DFT results

A surface Mo atom (bonded to 10 Mo, and to 2 C of the adsorbate; level with the adsorbate-free surface's top heavy atom) beside intact adsorbed W(CO)6 on bare Mo(110) (coverage 0.89 per nm²) was studied in r²SCAN ΔSCF on r²SCAN+rVV10 geometries (remark: its lab check passed, but had no case like this; partly dissociated, with a bond stretched by over 18%), where its binding energy Eb of the molybdenum 3d5/2 level with respect to the Fermi energy after calibration to one experimental line equals 227.59 eV, its ΔEB(Mo 3d5/2) relative to the substrate line equals -0.31 eV, its ΔBE_initial(Mo 3d5/2) vs. substrate peak equals -0.24 eV and its final-state contribution to the Mo 3d5/2 core-level shift relative to the substrate peak equals -0.07 eV.